Calculated properties

HSE06 on r2SCAN geometries gives an In atom (with a share of the trapped electrons; neighbours O at 2.19, 2.22, 2.26, 2.29 and 2.64 Å; nearest metal Ga at 2.66 Å; 1.75 Å from the defect) at an O vacancy (charge 0; the missing O was bonded to 1 In and 2 Ga; nearest metals In at 1.8 Å, Ga at 1.8 Å, Ga at 2.7 Å, Ga at 3.0 Å and In at 3.6 Å) in amorphous In-Ga oxide (In:Ga = 2:1) (remark: such values missed their lab check, which had only other elements; a learned potential made the glass; the structure isn't a minimum in HSE06; it may ionize in a larger cell) a quadrupole coupling C_Q of ¹¹⁵In of 299 MHz and a field-gradient asymmetry η of 0.46.
r2SCAN predicts that an In atom (bonded to 5 O; 3.22 Å from the defect) at an O vacancy with one H 3.6 Å away (charge -1; as H on metal; the missing O was bonded to 2 In and 1 Ga; the metals nearest to the vacant site are Zn at 1.5 Å, In at 1.9 Å, Zn at 2.1 Å, Zn at 2.6 Å and Ga at 3.0 Å) in amorphous phase of InGaZnO₄ (270 K/ps quench) (remark: such values missed their lab check, which had only other elements; a learned potential made the glass; metals trap two of the electrons, and in HSE06 such forms are almost never as stable as charge +1; includes a lasting rearrangement of the glass) has a quadrupole coupling C_Q of ¹¹⁵In of 174 MHz and a field-gradient asymmetry η of 0.45.
LAK on r2SCAN geometries predicts that an In atom (bonded to 4 O; to 6 O without the defect; 3.22 Å from the defect) at interstitial H (charge -1; as H on metal; nearest metals Zn at 1.6 Å, Ga at 1.8 Å, Ga at 2.6 Å, Ga at 3.2 Å and In at 3.2 Å) in non-crystalline In–Ga–Zn oxide with [In]:[Ga]:[Zn] = 1:2:1 (remark: such values missed their lab check, which had only other elements; a learned potential made the glass; usually not the lowest form at this charge; includes a lasting rearrangement of the glass) has a quadrupole coupling C_Q of ¹¹⁵In of 196 MHz.
r2SCAN with semicore states gives an In atom (bonded to 5 O at 2.05 to 2.25 Å) in non-crystalline In–Ga–Zn oxide with [In]:[Ga]:[Zn] = 2:3:1 (pristine, quenched model 5) (remark: such values missed their lab check, which had only other elements; a learned potential made the glass; the sign means little, as η is near 1) a quadrupole coupling C_Q of ¹¹⁵In of 208 MHz.
LAK on r2SCAN geometries gives an In atom (bonded to 4 O and 1 H; to 5 O without the defect; 1.88 Å from the defect) at an O vacancy holding one H (charge -1; as H on metal; the missing O was bonded to 3 In and 1 Zn; nearest metals Zn at 1.7 Å, In at 1.9 Å, In at 2.7 Å, Zn at 3.1 Å and In at 3.2 Å) in non-crystalline In–Ga–Zn oxide with [In]:[Ga]:[Zn] = 5:1:6 (remark: such values missed their lab check, which had only other elements; a learned potential made the glass; metals trap two of the electrons, and in HSE06 such forms are almost never as stable as charge +1) a quadrupole coupling C_Q of ¹¹⁵In of 221 MHz.
r2SCAN gives an In atom (bonded to 5 O; to 6 O without the defect; 2.34 Å from the defect) at an O vacancy (charge 0; the missing O was bonded to 3 In and 1 Zn; nearest metals In at 2.2 Å, In at 2.3 Å, Zn at 2.4 Å, Zn at 3.2 Å and Zn at 3.2 Å) in amorphous In-Ga-Zn oxide (In:Ga:Zn = 2:1:3) (remark: such values missed their lab check, which had only other elements; a learned potential made the glass; it may ionize in a larger cell; includes a lasting rearrangement of the glass) a quadrupole coupling C_Q of ¹¹⁵In of -237 MHz and a field-gradient asymmetry η of 0.66.
LAK on r2SCAN geometries gives an In atom (bonded to 5 O; to 6 O without the defect; 3.47 Å from the defect) at interstitial H (charge -1; as H on metal; nearest metals Zn at 1.7 Å, In at 1.9 Å, In at 3.1 Å, Zn at 3.2 Å and In at 3.2 Å) in amorphous In-Ga-Zn oxide (In:Ga:Zn = 4:1:1) (remark: such values missed their lab check, which had only other elements; a learned potential made the glass; usually not the lowest form at this charge) a quadrupole coupling C_Q of ¹¹⁵In of 240 MHz.
r2SCAN gives an In atom (bonded to 6 O; 2.64 Å from the defect) at interstitial H (charge +1; as a hydroxyl; nearest metals In at 2.5 Å, Ga at 2.5 Å, In at 2.6 Å, In at 2.7 Å and Zn at 2.8 Å) in non-crystalline In–Ga–Zn oxide with [In]:[Ga]:[Zn] = 3:1:2 (remark: such values missed their lab check, which had only other elements; a learned potential made the glass) a quadrupole coupling C_Q of ¹¹⁵In of -299 MHz and a field-gradient asymmetry η of 0.44.
LAK on r2SCAN geometries gives an In atom (bonded to 5 O; 2.83 Å from the defect) at interstitial H (charge -1; as a hydroxyl; nearest metals In at 2.7 Å, In at 2.8 Å, In at 2.8 Å, In at 3.0 Å and In at 3.0 Å) in non-crystalline In–Ga–Zn oxide with [In]:[Ga]:[Zn] = 10:1:1 (remark: such values missed their lab check, which had only other elements; a learned potential made the glass; metals trap two of the electrons, and in HSE06 such forms are almost never as stable as charge +1; includes a lasting rearrangement of the glass) a quadrupole coupling C_Q of ¹¹⁵In of 230 MHz.
r2SCAN predicts that an In atom (bonded to 6 O; to 5 O without the defect; 3.70 Å from the defect) at an O vacancy holding one H (charge -1; as H on metal; the missing O was bonded to 3 Ga; nearest metals Ga at 1.6 Å, Ga at 2.1 Å, Ga at 2.9 Å, In at 3.1 Å and In at 3.4 Å) in amorphous In-Ga oxide (In:Ga = 1:2) (remark: such values missed their lab check, which had only other elements; a learned potential made the glass; metals trap two of the electrons, and in HSE06 such forms are almost never as stable as charge +1; includes a lasting rearrangement of the glass) has a quadrupole coupling C_Q of ¹¹⁵In of -253 MHz and a field-gradient asymmetry η of 0.37.
HSE06 on r2SCAN geometries gives an In atom (bonded to 6 O; 2.63 Å from the defect) at interstitial H (charge -1; as a hydroxyl; nearest metals Ga at 2.4 Å, In at 2.6 Å, In at 2.7 Å, In at 2.8 Å and In at 2.9 Å) in amorphous In-Ga oxide (In:Ga = 3:1) (remark: such values missed their lab check, which had only other elements; a learned potential made the glass; metals trap two of the electrons, and in HSE06 such forms are almost never as stable as charge +1; includes a lasting rearrangement of the glass) a quadrupole coupling C_Q of ¹¹⁵In of -253 MHz.
LAK on r2SCAN geometries gives an In atom (bonded to 6 O; 3.69 Å from the defect) at an O vacancy holding two H (charge 0; as two H on metals; the missing O was bonded to 2 In and 2 Zn; nearest metals In at 2.1 Å, Zn at 2.2 Å, Zn at 2.4 Å, In at 2.8 Å and Zn at 3.0 Å) in amorphous In-Zn-O with In:Zn = 1:2 (remark: such values missed their lab check, which had only other elements; a learned potential made the glass; includes a lasting rearrangement of the glass; the sign means little, as η is near 1) a quadrupole coupling C_Q of ¹¹⁵In of 193 MHz.
r2SCAN with semicore states gives an In atom (bonded to 5 O at 2.08 to 2.22 Å) in non-crystalline In–Ga–Zn oxide with [In]:[Ga]:[Zn] = 5:1:3 (pristine, quenched model 6) (remark: such values missed their lab check, which had only other elements; a learned potential made the glass) a quadrupole coupling C_Q of ¹¹⁵In of 121 MHz.
HSE06 on r2SCAN geometries gives an In atom (bonded to 5 O and 1 H; to 6 O without the defect; 1.86 Å from the defect) at interstitial H (charge -1; as H on metal; nearest metals Zn at 1.6 Å, In at 1.9 Å, In at 2.8 Å, Ga at 3.1 Å and In at 3.4 Å) in non-crystalline In–Ga–Zn oxide with [In]:[Ga]:[Zn] = 3:2:1 (remark: such values missed their lab check, which had only other elements; a learned potential made the glass; usually not the lowest form at this charge; includes a lasting rearrangement of the glass) a quadrupole coupling C_Q of ¹¹⁵In of 251 MHz.
LAK on r2SCAN geometries predicts that an In atom (bonded to 6 O; 2.80 Å from the defect) at interstitial H (charge -1; as a hydroxyl; nearest metals Ga at 2.3 Å, Zn at 2.6 Å, Ga at 2.6 Å, In at 2.8 Å and Zn at 2.9 Å) in non-crystalline In–Ga–Zn oxide with [In]:[Ga]:[Zn] = 1:4:1 (remark: such values missed their lab check, which had only other elements; a learned potential made the glass; metals trap two of the electrons, and in HSE06 such forms are almost never as stable as charge +1; includes a lasting rearrangement of the glass) has a quadrupole coupling C_Q of ¹¹⁵In of -195 MHz.
r2SCAN gives an In atom (bonded to 6 O; 3.20 Å from the defect) at an O vacancy (charge +2; the missing O was bonded to 3 In; nearest metals In at 2.3 Å, In at 2.4 Å, In at 2.4 Å, In at 3.2 Å and In at 3.5 Å) in amorphous In-Zn oxide (In:Zn = 5:1) (remark: such values missed their lab check, which had only other elements; a learned potential made the glass) a quadrupole coupling C_Q of ¹¹⁵In of -109 MHz and a field-gradient asymmetry η of 0.39.
r2SCAN predicts that an In atom (bonded to 5 O; 2.97 Å from the defect) at interstitial H (charge -1; as a hydroxyl; nearest metals In at 2.4 Å, In at 2.5 Å, In at 2.7 Å, In at 2.9 Å and In at 2.9 Å) in amorphous In2O3 (remark: such values missed their lab check, which had only other elements; a learned potential made the glass; it may ionize in a larger cell; metals trap two of the electrons, and in HSE06 such forms are almost never as stable as charge +1; includes a lasting rearrangement of the glass) has a quadrupole coupling C_Q of ¹¹⁵In of 218 MHz and a field-gradient asymmetry η of 0.29.
r2SCAN gives an In atom (with a share of the trapped electrons; neighbours O at 2.13, 2.13 and 2.18 Å; nearest metal Ga at 2.60 Å; 2.73 Å from the defect) at interstitial H (charge -1; as a hydroxyl; nearest metals In at 2.7 Å, In at 2.7 Å, In at 2.7 Å, In at 2.8 Å and Ga at 3.1 Å) in non-crystalline In–Ga–Zn oxide with [In]:[Ga]:[Zn] = 3:1:1 (remark: such values missed their lab check, which had only other elements; a learned potential made the glass; metals trap two of the electrons, and in HSE06 such forms are almost never as stable as charge +1; includes a lasting rearrangement of the glass) a quadrupole coupling C_Q of ¹¹⁵In of -416 MHz and a field-gradient asymmetry η of 0.25.
HSE06 on r2SCAN geometries gives an In atom (bonded to 6 O; 3.66 Å from the defect) at an O vacancy holding one H (charge -1; as H on metal; the missing O was bonded to 1 In and 2 Zn; nearest metals Zn at 1.7 Å, In at 1.9 Å, Zn at 2.0 Å, Zn at 3.1 Å and Zn at 3.4 Å) in amorphous In-Zn oxide (In:Zn = 1:1) (remark: such values missed their lab check, which had only other elements; a learned potential made the glass; it may ionize in a larger cell; metals trap two of the electrons, and in HSE06 such forms are almost never as stable as charge +1) a quadrupole coupling C_Q of ¹¹⁵In of -230 MHz.
HSE06 on r2SCAN geometries predicts that an In atom (bonded to 5 O; 3.40 Å from the defect) at an O vacancy (charge +2; the missing O was bonded to 2 In and 1 Ga; nearest metals In at 2.3 Å, In at 2.4 Å, Ga at 3.3 Å, In at 3.4 Å and In at 3.6 Å) in amorphous In-Ga-O with In:Ga = 1:1 (remark: such values missed their lab check, which had only other elements; a learned potential made the glass) has a quadrupole coupling C_Q of ¹¹⁵In of 96 MHz.
r2SCAN predicts that an In atom (bonded to 5 O; 3.98 Å from the defect) at an O vacancy with one H 3.7 Å away (charge -1; as H on metal; the missing O was bonded to 1 In and 2 Zn; the metals nearest to the vacant site are Zn at 1.7 Å, In at 1.8 Å, Zn at 1.8 Å, Zn at 3.0 Å and In at 3.4 Å) in amorphous In-Zn-O with In:Zn = 2:1 (remark: such values missed their lab check, which had only other elements; a learned potential made the glass; it may ionize in a larger cell; metals trap two of the electrons, and in HSE06 such forms are almost never as stable as charge +1) has a quadrupole coupling C_Q of ¹¹⁵In of -111 MHz and a field-gradient asymmetry η of 0.71.
LAK on r2SCAN geometries predicts that an In atom (bonded to 4 O; to 5 O without the defect; 3.31 Å from the defect) at interstitial H (charge +1; as a hydroxyl; nearest metals Zn at 2.3 Å, Zn at 2.4 Å, Zn at 2.5 Å, Zn at 2.8 Å and In at 3.3 Å) in amorphous In-Zn oxide (In:Zn = 1:3) (remark: such values missed their lab check, which had only other elements; a learned potential made the glass; includes a lasting rearrangement of the glass) has a quadrupole coupling C_Q of ¹¹⁵In of -238 MHz.
r2SCAN gives an In atom (bonded to 5 O; 3.59 Å from the defect) at an O vacancy (charge 0; the missing O was bonded to 4 Zn; nearest metals Zn at 1.6 Å, Zn at 1.7 Å, Zn at 1.8 Å, Zn at 2.0 Å and Zn at 3.4 Å) in amorphous In-Zn-O with In:Zn = 1:5 (remark: such values missed their lab check, which had only other elements; a learned potential made the glass) a quadrupole coupling C_Q of ¹¹⁵In of -153 MHz and a field-gradient asymmetry η of 0.40.
r2SCAN with semicore states gives an In atom (bonded to 5 O at 2.06 to 2.30 Å) in non-crystalline In–Ga–Zn oxide with [In]:[Ga]:[Zn] = 1:1:2 (pristine, quenched model 7) (remark: such values missed their lab check, which had only other elements; a learned potential made the glass) a quadrupole coupling C_Q of ¹¹⁵In of 362 MHz.